compound, space group, system, theory, remark, result
cubic K2SrOsO6, Fm-3m, -, MN15-L, doubtful, hole eff. mass (directional harmonic avg.) 2.699 m0
orthorhombic ScMoB2, Amm2, -, PBEsol+DMFT, -, long-time d-shell moment in the paramagnet (maximum over sites) 0.111 μ_B; maximum equal-time d-shell moment 1.743 μ_B; quasi-particle mass in units of the bare band mass 1.086
trigonal Sc2Cu3Zn, P-3m1, with the lattice vectors of Sc2Ir3Zn, DFT-r2SCAN, -, product of resistivity and electron mean free path along the c direction 9.040 10⁻¹⁶ Ω m²
hexagonal cobalt monoboride, P6_3/mmc, with the lattice vectors of PtB, revTPSS, -, net magnetization 0.00 Bohr magnetons per atom